We ran PET-MAD-S 1.6 (machine-learned potential) on a substitutional W impurity at the Ti site (site 3 of 4) in Nb₃Ti₅CN₇ in Cm (1 in every 10 substituted) and found that its substitution energy is 3.78 eV. We ran DFT-r2SCAN on a substitutional Co impurity at the Cr site in CrTaB₄ in P6/mmm (1 in every 4 substituted) (remark: doubtful) and found that its substitution energy is 1.29 eV. We ran optB88-vdW on a substitutional As impurity at the Sn site (site 5 of 6) in Sn₃Ge₃Si in Cm (1 in every 18 substituted) (remark: doubtful: it includes the strain energy of another functional's geometry) and found that its substitution energy is 0.33 eV. When a substitutional Ge impurity at the Ga site (site 1 of 3) in Ga₃In₃P₅As in Pm (1 in every 6 substituted) is calculated with MACE-MPA-0+D3(BJ) (machine-learned potential), the substitution energy is 1.20 eV. When a substitutional Rh impurity at the vanadium site in barium orthovanadate in R-3m (1 in every 4 substituted) is calculated with DFT-HSE06, the substitution energy is 9.09 eV. When a substitutional Pb impurity at the Ag site in Al₇Ag₂La₃ in R-3m (1 in every 8 substituted) is calculated with DFT-r2SCAN, the substitution energy is 1.21 eV. We ran vdW-DF-cx on a substitutional Sb impurity at the Bi site in BiPtSe in P2₁3 (1 in every 8 substituted) (remark: doubtful: it includes the strain energy of another functional's geometry) and found that its substitution energy is -0.22 eV. We ran r2SCAN+SOC on a substitutional Hf impurity at the Ti site in CoMoTi₂ in Fm-3m (1 in every 16 substituted) and found that its substitution energy is 0.32 eV. When a substitutional Se impurity at the S site (next to 4 Cd) in ordered Cd₀.₈Zn₀.₂S₀.₈Te₀.₂ in I-4m2 (1 in every 12 substituted) is calculated with DFT-r2SCAN, the substitution energy is 0.13 eV. When a substitutional P impurity at the Te site (2-fold site) in Al₅Sb₃Te₃ in Pm (1 in every 9 substituted) is calculated with DFT-r2SCAN, the substitution energy is 1.31 eV. We ran r2SCAN+SOC on a substitutional Zn impurity at the Ag site in L21 InAg₂Sc (1 in every 16 substituted) (remark: doubtful: it includes the strain energy of another functional's geometry) and found that its substitution energy is -0.02 eV. We ran DFT-r2SCAN on a substitutional Ru impurity at the Mg site in chalcopyrite magnesium silicon diphosphide (1 in every 10 substituted) and found that its substitution energy is 2.35 eV. We ran DFT-PBEsol on P substituting for Si (site 1 of 2) in keatite (SiO2) in P43212 (1 in 12) and found that its substitution energy is 5.59 eV. We ran MACE-MPA-0 (machine-learned potential) on a substitutional Ni impurity at the Pd site in Au₇Pd in Fm-3m (1 in every 4 substituted) and found that its substitution energy is 0.78 eV. We ran r2SCAN+rVV10 on a substitutional Mn impurity at the Pd site in L12 SnPd₃ in Pm-3m (1 in every 24 substituted) (remark: doubtful) and found that its substitution energy is 0.02 eV. We ran DFT-PBEsol on a substitutional Ga impurity at the Ti site in magnesium fluorotitanate in R-3 (1 in every 4 substituted) and found that its substitution energy is 7.70 eV.